Relaxed structures from a DFT study of these cases:
- Fe on In's site with added H near the interface of amorphous HfO2 on amorphous In2O3
- Fe on In's site near the interface of amorphous HfO2 on amorphous In2O3

They can include metastable forms and reference structures, such as a clean host or a free molecule. Learned potentials proposed many of the starting structures, and made any amorphous part.

A periodic cell (FeHHf40In51O158, charge +3, net moment 3 μB), relaxed in r2SCAN:
251
Lattice="11 0 0 0 11 0 0 0 26.2338" pbc="T T T"
O 10.9 9.511 0.029
Hf 5.403 5.51 0.194
O 9.52 7.212 0.306
Hf 7.732 8.222 0.261
O 5.847 9.512 0.254
O 10.958 4.582 0.417
O 1.105 0.849 0.549
In 9.824 0.246 0.609
O 3.794 6.546 0.609
O 7.734 0.9 0.727
In 1.715 5.753 0.756
O 2.728 3.721 0.98
O 2.817 9.7 1.147
In 5.753 0.384 1.393
In 0.78 2.903 1.356
In 4.378 8.36 1.49
O 3.806 1.311 1.591
O 8.677 9.436 1.716
O 9.934 1.992 1.857
O 6.568 7.474 1.864
In 7.965 2.862 1.993
O 5.573 4.715 2.002
In 10.665 8.427 1.961
O 1.421 7.351 2.199
In 2.167 0.185 2.47
O 6.124 2.088 2.632
In 4.226 3.125 2.663
O 1.023 4.831 2.872
O 8.267 4.683 3.073
O 0.219 10.261 3.126
O 5.648 10.204 3.247
O 1.388 1.996 3.264
In 6.539 5.937 3.401
In 7.438 9.054 3.362
O 4.229 7.557 3.462
In 10.154 5.403 3.603
O 9.835 7.508 3.733
In 2.375 6.511 3.837
In 10.334 1.416 3.876
O 8.295 1.922 4.055
O 3.519 4.527 4.154
In 6.383 0.927 4.542
O 2.712 10.583 4.518
O 4.38 1.982 4.633
In 1.594 3.637 4.618
O 7.037 7.514 4.693
O 10.444 3.463 4.75
In 4.256 9.076 4.923
O 7.874 10.318 5.006
In 0.829 9.652 5.085
O 6.425 4.917 5.323
In 8.312 3.58 5.4
O 2.254 8.095 5.387
O 1.294 5.619 5.55
O 10.732 0.516 5.705
O 9.196 5.535 5.683
In 8.928 7.58 5.709
In 4.791 3.688 5.787
In 3.241 0.894 6.133
O 6.76 2.347 6.197
O 5.129 10.689 6.229
O 1.882 2.602 6.42
O 10.374 8.923 6.505
O 4.65 7.927 6.74
In 9.009 10.618 6.671
In 10.767 4.947 6.947
In 6.088 6.345 6.881
In 2.65 6.72 7.02
O 4.233 5.215 7.193
O 7.506 7.925 7.332
O 9.665 3.132 7.44
In 0.36 1.644 7.499
O 4.25 2.353 7.474
O 1.928 10.91 7.599
In 6.059 1.396 7.872
In 5.744 9.363 7.934
O 1.558 5.022 8.121
O 10.164 6.508 8.248
O 7.467 10.791 8.223
O 10.209 0.128 8.372
In 2.974 3.62 8.502
In 0.443 9.253 8.537
O 7.278 5.274 8.557
O 1.821 7.681 8.686
O 4.753 0.021 9.048
In 8.375 7.143 9.076
O 1.491 2.213 9.347
In 8.663 3.522 9.307
O 5.753 7.866 9.432
In 2.662 0.401 9.591
O 6.64 2.496 9.57
In 0.69 6.026 9.721
O 9.618 8.873 9.682
In 8.837 10.893 9.966
O 4.021 4.316 10.138
O 10.337 4.432 10.085
In 6.001 4.616 10.09
H 3.177 7.532 10.093
O 1.335 10.03 10.389
O 9.332 1.875 10.632
In 5.55 0.861 10.847
In 0.332 2.885 11.09
O 7.878 7.364 11.125
O 3.378 7.506 11.052
O 6.356 9.809 11.071
Fe 5.894 8.068 11.169
O 3.587 1.243 11.307
O 7.671 4.338 11.369
O 0.419 7.153 11.448
O 1.624 4.75 11.494
O 5.633 6.208 11.569
In 9.664 8.284 11.795
In 3.603 5.442 11.918
In 1.856 8.704 11.879
O 8.948 10.28 12.004
O 6.788 1.152 12.395
In 8.269 2.643 12.434
In 7.534 5.968 12.721
O 0.948 1.605 12.756
O 10.193 3.687 12.893
In 0.158 5.518 12.918
In 3.006 2.292 13.037
O 4.461 3.776 13.094
O 5.874 8.427 13.086
In 7.108 10.213 13.2
O 0.199 9.036 13.277
O 9.402 6.817 13.377
O 3.149 9.166 13.437
In 10.275 10.867 13.539
O 3.582 6.295 13.894
O 9.252 1.577 14.019
O 7.225 3.376 14.228
O 1.607 3.933 14.17
O 6.432 5.934 14.481
O 3.677 1.02 14.563
Hf 0.135 2.638 14.566
Hf 4.403 8.058 14.578
O 8.856 9.407 14.601
Hf 5.424 4.107 14.845
O 0.651 6.342 14.807
In 2.234 10.463 14.781
O 6.912 0.275 15.095
O 0.498 0.54 15.165
Hf 10.412 7.957 15.151
Hf 2.393 5.478 15.468
O 6.321 8.404 15.518
Hf 7.978 2.117 15.662
O 9.682 3.537 15.7
O 1.183 8.841 15.705
O 3.587 3.84 15.875
O 3.873 9.697 16.013
O 9.065 6.378 16.143
Hf 4.919 0.595 16.192
O 5.909 2.506 16.268
O 3.418 7.145 16.257
Hf 7.083 6.675 16.353
Hf 8.076 9.995 16.476
O 9.197 0.696 16.602
O 0.959 2.481 16.56
O 5.715 5.197 16.691
O 9.823 8.889 16.932
Hf 9.364 4.684 17.303
Hf 2.355 8.525 17.339
Hf 0.152 0.845 17.42
O 1.81 5.06 17.363
O 8.051 3.145 17.526
O 7.224 8.351 17.505
O 6.299 10.799 17.466
O 3.591 1.085 17.574
Hf 2.6 3.126 17.64
O 1.352 10.312 17.966
Hf 6.282 3.917 18.08
O 0.81 7.441 18.106
O 7.626 5.593 18.239
O 4.434 3.339 18.551
O 10.641 4.46 18.756
O 8.52 10.145 18.787
O 1.502 1.672 18.936
O 10.068 1.554 19.012
Hf 10.202 8.608 18.971
Hf 6.522 9.688 19.125
O 3.231 9.028 19.16
Hf 2.918 0.129 19.404
Hf 1.273 5.808 19.35
O 5.831 7.876 19.529
O 2.153 3.878 19.612
O 3.202 6.248 19.618
O 8.998 7.3 19.794
O 4.962 10.768 19.89
Hf 0.234 2.935 20.129
O 6.119 4.483 20.1
Hf 7.129 6.42 20.26
Hf 8.944 0.545 20.4
O 10.537 9.995 20.369
O 7.208 1.795 20.546
Hf 4.094 3.643 20.52
O 0.447 7.515 20.589
Hf 4.033 7.654 20.599
O 3.64 1.687 20.804
O 7.193 10.239 21.03
O 0.318 4.947 21.147
O 1.982 10.697 21.215
O 9.583 2.471 21.308
O 8.467 5.139 21.252
Hf 5.644 0.776 21.549
O 5.473 6.633 21.621
Hf 7.484 3.475 21.803
Hf 0.874 9.116 21.839
Hf 9.891 6.555 21.858
O 1.095 2.473 21.967
O 3.209 4.707 21.955
O 7.828 7.568 21.987
O 5.393 2.843 22.129
O 2.751 8.004 22.113
O 9.269 0.143 22.363
O 10.009 8.539 22.679
O 4.269 10.896 22.714
Hf 2.499 1.064 22.808
Hf 8.038 9.561 22.891
Hf 1.318 4.451 23.001
O 6.511 4.76 23.204
O 0.56 6.441 23.226
Hf 10.238 1.766 23.258
O 6.776 0.301 23.486
O 8.222 2.746 23.477
Hf 6.603 6.759 23.472
Hf 4.458 4.388 23.572
O 6.182 8.796 23.648
O 0.81 0.535 23.728
O 3.007 2.812 23.798
O 9.089 6.296 23.909
O 1.172 8.989 23.9
O 10.756 3.644 23.98
Hf 2.651 7.287 24.109
O 4.671 6.368 24.177
O 2.531 5.225 24.432
Hf 5.046 10.29 24.534
Hf 10.462 7.874 24.738
O 3.141 0.423 24.843
O 8.585 9.047 24.821
O 9.374 1.108 24.996
O 3.551 8.903 24.954
Hf 7.441 1.768 25.082
In 9.406 4.719 25.294
O 4.972 3.838 25.468
O 5.495 1.121 25.561
O 6.885 6.59 25.572
O 1.259 7.299 25.643
Hf 1.816 10.096 25.604
In 3.538 2.234 25.865
O 7.874 3.56 26.145

A periodic cell (FeHHf40In51O158, charge +4, net moment 2 μB), relaxed in r2SCAN:
251
Lattice="11 0 0 0 11 0 0 0 26.2338" pbc="T T T"
O 10.882 9.482 0.031
Hf 7.721 8.183 0.204
Hf 5.534 5.429 0.258
O 9.515 7.186 0.31
O 5.843 9.492 0.271
O 10.957 4.541 0.446
In 1.821 5.606 0.486
In 9.78 0.202 0.604
O 1.088 0.78 0.569
O 3.878 6.424 0.623
O 7.715 0.9 0.728
O 2.701 3.636 0.992
O 2.716 9.545 1.221
In 0.745 2.799 1.26
In 5.753 0.352 1.399
In 4.391 8.297 1.403
O 3.792 1.238 1.602
O 8.641 9.416 1.686
O 6.569 7.369 1.798
O 9.904 1.952 1.868
In 10.621 8.387 1.907
In 7.944 2.858 2.019
O 5.616 4.614 2.061
O 1.419 7.188 2.103
In 2.14 0.146 2.475
O 6.127 2.024 2.665
In 4.22 3.051 2.676
O 1.061 5.051 2.888
O 8.252 4.676 3.145
O 0.213 10.195 3.096
O 1.37 2.03 3.225
In 7.41 9.07 3.317
O 5.611 10.18 3.265
In 6.494 5.938 3.424
O 4.277 7.527 3.416
In 10.137 5.416 3.628
O 9.899 7.513 3.727
In 2.481 6.463 3.826
In 10.329 1.434 3.889
O 8.3 1.947 4.106
O 3.532 4.5 4.144
O 2.667 10.58 4.532
In 6.377 0.92 4.571
O 4.357 1.977 4.646
In 1.612 3.631 4.612
O 7.041 7.542 4.648
O 10.473 3.506 4.709
In 4.256 9.087 4.871
O 7.867 10.315 4.976
In 0.783 9.585 5.055
O 2.257 8.062 5.279
In 8.301 3.625 5.412
O 6.422 4.955 5.36
O 1.351 5.579 5.588
O 10.726 0.486 5.694
In 8.876 7.597 5.666
In 4.805 3.678 5.804
O 9.249 5.565 5.758
In 3.207 0.883 6.143
O 6.732 2.381 6.21
O 5.098 10.688 6.227
O 1.839 2.591 6.414
O 10.321 8.89 6.502
O 4.635 7.921 6.689
In 8.986 10.615 6.657
In 10.848 4.894 6.968
In 6.057 6.335 6.955
In 2.67 6.725 6.974
O 4.231 5.201 7.216
O 9.671 3.134 7.438
O 7.496 7.884 7.369
In 0.344 1.621 7.516
O 4.221 2.342 7.466
O 1.899 10.938 7.646
In 6.034 1.403 7.883
In 5.686 9.372 7.943
O 1.599 5.006 8.181
O 7.428 10.788 8.161
O 10.146 0.138 8.389
In 2.991 3.594 8.543
O 10.183 6.202 8.515
O 1.634 7.701 8.457
O 7.252 5.276 8.586
In 0.427 9.345 8.556
O 4.729 0.048 9.065
In 8.414 7.109 9.087
In 8.61 3.506 9.283
O 1.456 2.214 9.369
O 5.468 7.918 9.451
In 2.653 0.407 9.645
O 6.63 2.501 9.576
O 9.611 8.846 9.658
In 0.986 6.107 9.82
In 8.721 10.858 9.972
O 10.228 4.582 10.081
In 5.984 4.659 10.144
O 4.03 4.237 10.197
H 3.647 7.398 10.216
O 1.391 9.965 10.414
O 9.314 1.916 10.608
O 2.956 7.108 10.84
In 5.553 0.863 10.872
O 6.578 9.866 10.87
In 0.308 2.884 11.093
O 7.865 7.361 11.091
Fe 6.016 8.161 11.126
O 3.59 1.23 11.345
O 7.617 4.386 11.423
O 1.565 4.684 11.487
O 5.565 6.325 11.55
O 0.372 7.137 11.501
In 9.652 8.295 11.804
In 1.88 8.63 11.915
In 3.583 5.352 11.983
O 8.999 10.305 11.997
O 6.802 1.145 12.412
In 8.239 2.682 12.458
O 0.925 1.589 12.749
O 10.177 3.68 12.824
In 7.447 6.024 12.779
In 0.091 5.521 12.941
O 5.933 8.545 12.95
In 2.994 2.275 13.081
O 4.477 3.739 13.115
O 0.206 9.041 13.281
In 7.184 10.246 13.267
O 9.337 6.838 13.375
O 3.226 9.107 13.399
In 10.339 10.912 13.5
O 3.548 6.267 13.888
O 9.246 1.594 14.017
O 1.593 3.922 14.158
O 7.23 3.476 14.252
O 6.255 6.07 14.484
O 3.674 0.997 14.572
Hf 0.129 2.632 14.59
Hf 4.538 8.004 14.595
O 8.853 9.445 14.595
In 2.263 10.407 14.746
O 0.6 6.33 14.815
Hf 5.407 4.159 14.886
O 6.902 0.329 15.123
O 0.531 0.534 15.155
Hf 10.403 7.997 15.158
Hf 2.37 5.5 15.465
O 6.298 8.477 15.534
Hf 7.975 2.148 15.67
O 9.691 3.597 15.665
O 1.212 8.805 15.67
O 3.571 3.862 15.875
O 3.87 9.695 16.011
O 9.027 6.462 16.148
Hf 4.925 0.578 16.197
O 3.448 7.138 16.24
O 5.909 2.534 16.287
Hf 7.053 6.833 16.445
Hf 8.052 9.989 16.493
O 9.181 0.729 16.594
O 0.936 2.478 16.565
O 5.746 5.245 16.717
O 9.907 9.028 16.908
Hf 9.359 4.737 17.279
Hf 2.365 8.526 17.314
Hf 0.139 0.825 17.413
O 1.8 5.071 17.366
O 8.071 3.184 17.511
O 6.279 10.743 17.479
O 3.624 1.119 17.59
Hf 2.59 3.131 17.646
O 7.502 8.341 17.697
O 1.417 10.339 17.913
Hf 6.288 3.937 18.079
O 0.784 7.46 18.09
O 7.645 5.6 18.28
O 4.418 3.405 18.548
O 10.623 4.479 18.749
O 8.547 10.245 18.816
O 1.499 1.675 18.929
Hf 10.146 8.612 18.942
O 10.073 1.568 19.023
Hf 6.579 9.656 19.129
O 3.206 9.016 19.155
Hf 1.252 5.823 19.336
Hf 2.924 0.132 19.375
O 5.814 7.851 19.482
O 2.131 3.884 19.624
O 3.194 6.217 19.626
O 9.051 7.262 19.874
O 4.959 10.729 19.89
Hf 0.224 2.946 20.118
O 6.125 4.477 20.113
Hf 7.144 6.416 20.233
O 10.557 9.979 20.338
Hf 8.946 0.573 20.411
Hf 4.08 3.681 20.516
Hf 4.028 7.658 20.55
O 7.206 1.802 20.569
O 0.478 7.505 20.581
O 3.669 1.703 20.772
O 7.19 10.245 21.053
O 0.295 4.946 21.162
O 1.986 10.72 21.212
O 9.581 2.489 21.328
O 8.442 5.147 21.292
Hf 5.617 0.783 21.505
O 5.474 6.626 21.579
Hf 7.466 3.485 21.823
Hf 9.901 6.553 21.837
Hf 0.877 9.117 21.795
O 1.096 2.48 21.973
O 3.193 4.714 22.002
O 7.814 7.585 22.003
O 5.376 2.859 22.141
O 2.781 8.046 22.087
O 9.291 0.138 22.374
O 10.023 8.531 22.666
O 4.277 10.928 22.732
Hf 2.478 1.059 22.808
Hf 8.046 9.56 22.887
Hf 1.312 4.449 22.998
O 6.494 4.755 23.247
O 0.64 6.465 23.204
Hf 10.239 1.774 23.263
Hf 6.519 6.775 23.407
O 6.797 0.304 23.536
O 8.227 2.779 23.512
Hf 4.46 4.361 23.592
O 6.183 8.806 23.675
O 0.806 0.558 23.752
O 3.013 2.791 23.822
O 9.189 6.284 23.92
O 1.179 9.005 23.876
O 10.775 3.642 24.012
Hf 2.651 7.288 24.039
O 4.597 6.378 24.074
O 2.48 5.206 24.524
Hf 5.041 10.298 24.525
Hf 10.476 7.858 24.704
O 8.612 9.042 24.818
O 3.126 0.373 24.877
O 9.374 1.138 25.023
O 3.557 8.867 24.981
Hf 7.431 1.758 25.074
In 9.392 4.697 25.296
O 4.961 3.83 25.503
O 6.877 6.578 25.502
O 5.479 1.115 25.581
O 1.288 7.339 25.645
Hf 1.811 10.024 25.607
In 3.549 2.19 25.862
O 7.818 3.608 26.191

A periodic cell (FeHHf40In51O158, charge +2, net moment 2 μB), relaxed in r2SCAN:
251
Lattice="11 0 0 0 11 0 0 0 26.2338" pbc="T T T"
O 10.888 9.509 0.02
Hf 7.724 8.172 0.208
Hf 5.556 5.494 0.29
O 9.525 7.179 0.274
O 5.847 9.493 0.265
O 10.98 4.577 0.407
In 9.839 0.253 0.633
O 1.073 0.844 0.584
In 1.794 5.698 0.558
O 3.878 6.467 0.557
O 7.736 0.895 0.749
O 2.716 3.69 1.005
O 2.79 9.671 1.144
In 5.734 0.365 1.392
In 0.757 2.917 1.414
In 4.342 8.312 1.415
O 3.78 1.28 1.601
O 6.515 7.253 1.683
O 8.66 9.365 1.68
O 9.907 2.003 1.909
In 10.698 8.337 1.894
In 7.931 2.868 2.036
O 5.596 4.62 2.074
O 1.459 7.225 2.086
In 2.124 0.154 2.469
O 6.104 2.034 2.661
In 4.2 3.08 2.683
O 0.981 4.738 2.919
O 0.193 10.183 3.078
O 8.227 4.678 3.191
O 5.607 10.174 3.236
O 1.35 1.948 3.31
In 7.452 9.15 3.319
In 6.429 5.972 3.437
O 4.272 7.485 3.404
In 10.156 5.375 3.661
O 9.949 7.479 3.747
In 2.373 6.428 3.753
In 10.292 1.429 3.935
O 8.257 1.941 4.096
O 3.501 4.515 4.162
O 2.657 10.545 4.528
In 6.333 0.93 4.573
O 4.324 1.984 4.646
O 7.059 7.591 4.569
In 1.583 3.591 4.652
O 10.414 3.448 4.854
In 4.231 9.043 4.858
In 0.76 9.549 5.028
O 7.858 10.364 4.976
O 2.234 8.027 5.25
In 8.237 3.645 5.381
O 6.368 5.011 5.381
O 1.272 5.571 5.566
In 8.866 7.567 5.646
O 10.715 0.451 5.714
In 4.772 3.694 5.806
O 9.206 5.544 5.775
In 3.184 0.861 6.14
O 6.688 2.413 6.199
O 5.074 10.676 6.191
O 1.823 2.567 6.456
O 10.309 8.868 6.495
O 4.604 7.913 6.683
In 8.977 10.582 6.671
In 2.608 6.702 6.939
In 10.79 4.841 6.974
In 6.005 6.331 7.047
O 4.172 5.194 7.238
O 7.508 7.858 7.315
In 0.31 1.598 7.545
O 4.207 2.336 7.457
O 9.658 3.093 7.528
O 1.876 10.921 7.656
In 6.021 1.414 7.884
In 5.665 9.378 7.926
O 7.395 10.787 8.106
O 1.553 4.98 8.168
O 10.111 0.114 8.418
O 1.585 7.674 8.439
In 2.963 3.58 8.536
O 10.118 6.163 8.532
O 7.219 5.248 8.599
In 0.401 9.335 8.564
O 4.704 0.043 9.041
In 8.342 7.119 9.098
In 8.604 3.505 9.344
O 1.448 2.191 9.389
O 5.62 7.873 9.374
In 2.653 0.391 9.646
O 6.618 2.474 9.593
O 9.588 8.829 9.655
In 0.947 6.085 9.809
In 8.639 10.814 9.99
O 10.243 4.571 10.125
O 4.013 4.173 10.201
In 5.967 4.638 10.171
H 3.668 7.375 10.223
O 1.396 9.942 10.414
O 9.304 1.891 10.643
O 2.949 7.088 10.813
O 6.655 9.994 10.85
In 5.563 0.857 10.879
In 0.301 2.864 11.103
O 7.904 7.319 11.116
Fe 5.996 8.183 11.101
O 3.589 1.193 11.36
O 7.632 4.355 11.42
O 1.567 4.673 11.503
O 0.377 7.129 11.5
O 5.544 6.263 11.553
In 9.649 8.278 11.805
In 1.891 8.608 11.909
In 3.59 5.34 11.97
O 9.04 10.3 12.019
O 6.755 1.203 12.482
In 8.245 2.67 12.477
In 7.427 6.04 12.75
O 0.932 1.571 12.761
O 10.191 3.664 12.853
In 0.082 5.516 12.935
O 5.952 8.566 12.944
In 3.007 2.264 13.075
O 4.489 3.726 13.127
In 7.19 10.267 13.218
O 0.227 9.024 13.291
O 9.349 6.829 13.404
O 3.236 9.086 13.394
In 10.361 10.902 13.507
O 3.563 6.254 13.885
O 9.258 1.583 14.035
O 1.618 3.9 14.169
O 7.256 3.501 14.282
O 6.25 6.09 14.485
Hf 4.59 7.986 14.549
O 3.677 0.992 14.578
Hf 0.146 2.623 14.594
O 8.865 9.434 14.603
In 2.278 10.389 14.735
O 0.617 6.318 14.811
Hf 5.42 4.162 14.883
O 6.916 0.32 15.13
Hf 10.413 7.988 15.149
O 0.547 0.523 15.166
Hf 2.387 5.499 15.458
O 6.306 8.473 15.564
Hf 7.984 2.138 15.673
O 9.714 3.585 15.681
O 1.228 8.795 15.67
O 3.591 3.863 15.886
O 3.884 9.695 16.009
Hf 4.937 0.567 16.191
O 9.043 6.457 16.159
O 3.467 7.131 16.232
O 5.918 2.529 16.289
Hf 7.066 6.834 16.45
Hf 8.066 9.981 16.483
O 9.193 0.724 16.603
O 0.955 2.468 16.572
O 5.762 5.243 16.72
O 9.929 9.034 16.904
Hf 9.369 4.731 17.28
Hf 2.392 8.52 17.297
Hf 0.153 0.818 17.415
O 1.809 5.066 17.361
O 8.081 3.176 17.517
O 6.288 10.736 17.482
O 3.644 1.115 17.596
Hf 2.606 3.132 17.646
O 7.542 8.338 17.705
O 1.433 10.338 17.913
Hf 6.299 3.931 18.078
O 0.799 7.459 18.077
O 7.656 5.594 18.282
O 4.432 3.4 18.553
O 10.636 4.478 18.746
O 8.563 10.253 18.818
O 1.515 1.673 18.935
Hf 10.158 8.612 18.931
O 10.09 1.574 19.025
O 3.22 9.024 19.145
Hf 6.598 9.659 19.128
Hf 1.263 5.826 19.326
Hf 2.94 0.133 19.376
O 5.825 7.853 19.456
O 2.148 3.887 19.62
O 3.202 6.234 19.603
O 9.063 7.263 19.866
O 4.974 10.722 19.902
Hf 0.242 2.949 20.122
O 6.137 4.475 20.111
Hf 7.155 6.42 20.225
O 10.573 9.985 20.324
Hf 8.963 0.58 20.412
Hf 4.1 3.676 20.524
Hf 4.038 7.667 20.535
O 7.22 1.809 20.567
O 0.487 7.511 20.56
O 3.683 1.703 20.773
O 7.209 10.256 21.05
O 0.309 4.951 21.15
O 1.992 10.735 21.216
O 9.595 2.495 21.329
O 8.454 5.15 21.282
Hf 5.637 0.785 21.517
O 5.484 6.635 21.549
Hf 7.473 3.493 21.826
Hf 9.914 6.557 21.829
Hf 0.891 9.12 21.78
O 1.111 2.487 21.971
O 3.21 4.722 21.986
O 7.819 7.596 21.987
O 5.388 2.857 22.144
O 2.789 8.061 22.065
O 9.312 0.146 22.374
O 10.028 8.542 22.644
O 4.284 10.942 22.734
Hf 2.495 1.079 22.816
Hf 8.055 9.572 22.886
Hf 1.329 4.467 22.999
O 6.492 4.777 23.217
O 0.665 6.49 23.169
Hf 10.246 1.792 23.275
Hf 6.517 6.799 23.389
O 6.806 0.32 23.529
O 8.227 2.781 23.513
Hf 4.462 4.394 23.607
O 6.178 8.83 23.646
O 0.825 0.594 23.785
O 3.015 2.824 23.818
O 9.221 6.294 23.891
O 1.178 9.043 23.851
O 10.768 3.67 23.983
O 4.596 6.42 24.028
Hf 2.649 7.312 24.031
O 2.497 5.234 24.503
Hf 5.047 10.314 24.535
Hf 10.48 7.887 24.69
O 8.601 9.036 24.804
O 3.146 0.429 24.87
O 3.548 8.912 24.94
O 9.384 1.138 25.025
Hf 7.449 1.771 25.096
In 9.407 4.738 25.304
O 6.909 6.57 25.445
O 4.978 3.881 25.511
O 5.495 1.139 25.586
O 1.28 7.365 25.607
Hf 1.805 10.09 25.583
In 3.542 2.244 25.877
O 7.849 3.607 26.195

A periodic cell (FeHHf40In51O158, charge +3, net moment 1 μB), relaxed in r2SCAN:
251
Lattice="11 0 0 0 11 0 0 0 26.2338" pbc="T T T"
O 10.901 9.516 0.022
Hf 5.442 5.495 0.189
Hf 7.738 8.224 0.225
O 9.526 7.211 0.288
O 5.851 9.519 0.258
O 10.957 4.581 0.409
In 9.83 0.252 0.623
O 1.092 0.851 0.574
In 1.743 5.724 0.64
O 3.824 6.518 0.601
O 7.729 0.913 0.743
O 2.715 3.71 0.991
O 2.799 9.68 1.158
In 5.739 0.39 1.389
In 0.761 2.912 1.389
In 4.375 8.35 1.447
O 3.788 1.302 1.598
O 8.678 9.429 1.695
O 6.576 7.463 1.836
O 9.918 1.999 1.894
In 10.668 8.386 1.919
In 7.948 2.865 2.001
O 5.587 4.692 2.001
O 1.403 7.261 2.146
In 2.141 0.168 2.473
O 6.112 2.08 2.653
In 4.218 3.116 2.656
O 0.988 4.756 2.899
O 0.199 10.216 3.111
O 8.238 4.67 3.17
O 5.608 10.201 3.242
O 1.351 1.959 3.301
In 7.41 9.077 3.311
In 6.462 5.971 3.399
O 4.254 7.512 3.427
In 10.16 5.395 3.64
O 9.854 7.486 3.727
In 2.382 6.455 3.772
In 10.307 1.41 3.916
O 8.275 1.913 4.077
O 3.508 4.521 4.146
O 2.667 10.556 4.535
In 6.352 0.919 4.552
O 4.333 1.978 4.632
In 1.591 3.598 4.631
O 6.995 7.555 4.666
O 10.416 3.467 4.844
In 4.235 9.058 4.88
O 7.858 10.307 4.978
In 0.777 9.573 5.054
In 8.242 3.639 5.332
O 6.376 4.961 5.324
O 2.239 8.045 5.29
O 1.283 5.579 5.553
In 8.855 7.59 5.649
O 10.721 0.465 5.726
In 4.773 3.679 5.787
O 9.188 5.558 5.785
In 3.197 0.873 6.134
O 6.713 2.395 6.186
O 5.088 10.682 6.207
O 1.833 2.579 6.449
O 10.308 8.867 6.507
O 4.615 7.923 6.719
In 8.982 10.596 6.66
In 10.8 4.829 6.939
In 6.038 6.336 6.917
In 2.621 6.697 6.949
O 4.204 5.2 7.205
O 7.469 7.889 7.374
In 0.329 1.592 7.547
O 4.221 2.334 7.458
O 9.692 3.082 7.54
O 1.894 10.921 7.658
In 6.036 1.412 7.868
In 5.691 9.378 7.919
O 7.417 10.791 8.128
O 1.565 4.981 8.156
O 10.132 0.09 8.423
In 2.968 3.576 8.52
O 10.155 6.138 8.519
O 1.611 7.674 8.457
O 7.223 5.283 8.584
In 0.42 9.326 8.565
O 4.731 0.04 9.052
In 8.404 7.086 9.062
In 8.614 3.494 9.325
O 1.459 2.19 9.391
O 5.473 7.965 9.496
In 2.663 0.384 9.648
O 6.629 2.485 9.577
O 9.601 8.791 9.674
In 0.968 6.081 9.806
In 8.672 10.816 9.985
In 5.968 4.632 10.133
O 4.013 4.199 10.184
O 10.214 4.592 10.155
H 3.66 7.393 10.23
O 1.398 9.942 10.425
O 9.312 1.889 10.636
O 2.957 7.092 10.834
O 6.682 9.928 10.848
In 5.574 0.836 10.867
In 0.308 2.859 11.098
O 7.773 7.41 11.078
Fe 6.078 8.159 11.106
O 3.606 1.189 11.356
O 7.624 4.363 11.406
O 1.565 4.668 11.486
O 5.565 6.277 11.543
O 0.37 7.125 11.494
In 9.65 8.283 11.808
In 1.89 8.603 11.921
In 3.587 5.335 11.967
O 9.042 10.295 12.015
O 6.782 1.166 12.446
In 8.247 2.668 12.466
O 0.936 1.566 12.758
O 10.187 3.656 12.838
In 7.398 5.992 12.769
In 0.077 5.507 12.918
O 5.963 8.549 12.901
In 3.011 2.252 13.074
O 4.483 3.728 13.12
O 9.296 6.804 13.319
O 0.216 9.011 13.295
In 7.208 10.255 13.254
O 3.243 9.094 13.401
In 10.379 10.906 13.493
O 3.514 6.266 13.864
O 9.259 1.577 14.026
O 1.605 3.903 14.159
O 7.252 3.502 14.261
O 6.198 6.085 14.477
O 3.687 0.986 14.576
Hf 0.142 2.62 14.596
Hf 4.556 7.97 14.573
O 8.871 9.429 14.604
O 0.581 6.314 14.797
In 2.284 10.388 14.757
Hf 5.407 4.144 14.893
O 6.923 0.321 15.127
O 0.55 0.516 15.164
Hf 10.418 8 15.165
Hf 2.362 5.493 15.448
O 6.306 8.474 15.51
Hf 7.99 2.142 15.669
O 9.708 3.589 15.671
O 1.23 8.785 15.681
O 3.578 3.864 15.873
O 3.883 9.685 16.026
O 9.024 6.458 16.129
Hf 4.938 0.567 16.201
O 3.466 7.125 16.222
O 5.921 2.525 16.279
Hf 7.055 6.835 16.438
Hf 8.067 9.986 16.495
O 9.196 0.726 16.599
O 0.951 2.466 16.566
O 5.765 5.234 16.715
O 9.918 9.015 16.916
Hf 9.365 4.739 17.277
Hf 2.397 8.513 17.323
Hf 0.157 0.816 17.42
O 1.804 5.068 17.355
O 8.083 3.179 17.51
O 6.295 10.744 17.481
O 3.636 1.115 17.589
Hf 2.601 3.128 17.645
O 7.485 8.339 17.687
O 1.434 10.325 17.916
Hf 6.306 3.935 18.086
O 0.804 7.456 18.089
O 7.657 5.6 18.28
O 4.433 3.401 18.539
O 10.632 4.479 18.74
O 8.56 10.234 18.812
O 1.513 1.667 18.93
O 10.087 1.567 19.019
Hf 10.175 8.612 18.953
Hf 6.588 9.654 19.132
O 3.224 9.01 19.166
Hf 1.264 5.821 19.336
Hf 2.94 0.125 19.383
O 5.822 7.851 19.5
O 2.145 3.882 19.61
O 3.205 6.229 19.611
O 9.058 7.268 19.862
O 4.975 10.732 19.889
Hf 0.236 2.946 20.119
O 6.131 4.484 20.11
Hf 7.151 6.421 20.245
O 10.572 9.988 20.34
Hf 8.956 0.575 20.406
Hf 4.095 3.668 20.511
O 7.215 1.806 20.553
O 0.486 7.513 20.577
Hf 4.04 7.645 20.576
O 3.673 1.698 20.771
O 7.205 10.25 21.044
O 0.314 4.954 21.145
O 1.999 10.715 21.213
O 9.588 2.493 21.318
O 8.455 5.148 21.286
Hf 5.636 0.78 21.516
O 5.486 6.627 21.611
Hf 7.48 3.483 21.818
Hf 9.905 6.561 21.84
Hf 0.892 9.117 21.805
O 1.103 2.48 21.963
O 3.209 4.72 21.968
O 7.824 7.595 21.986
O 5.388 2.857 22.131
O 2.78 8.021 22.102
O 9.299 0.146 22.366
O 10.026 8.544 22.659
O 4.282 10.925 22.721
Hf 2.495 1.071 22.807
Hf 8.05 9.571 22.887
Hf 1.322 4.462 22.999
O 6.512 4.755 23.237
O 0.596 6.461 23.213
Hf 10.244 1.779 23.266
Hf 6.591 6.768 23.441
O 6.795 0.308 23.509
O 8.229 2.759 23.494
Hf 4.463 4.381 23.575
O 6.195 8.802 23.669
O 0.82 0.567 23.756
O 3.004 2.818 23.802
O 9.121 6.31 23.902
O 1.186 9.015 23.873
O 10.76 3.661 23.978
Hf 2.664 7.299 24.078
O 4.661 6.37 24.153
O 2.513 5.232 24.47
Hf 5.054 10.305 24.529
Hf 10.476 7.886 24.708
O 8.611 9.063 24.813
O 3.143 0.42 24.853
O 9.38 1.125 25.014
O 3.56 8.903 24.957
Hf 7.444 1.767 25.084
In 9.399 4.728 25.285
O 4.96 3.835 25.478
O 6.895 6.593 25.546
O 5.492 1.131 25.57
O 1.278 7.345 25.625
Hf 1.816 10.086 25.595
In 3.52 2.232 25.866
O 7.861 3.584 26.165
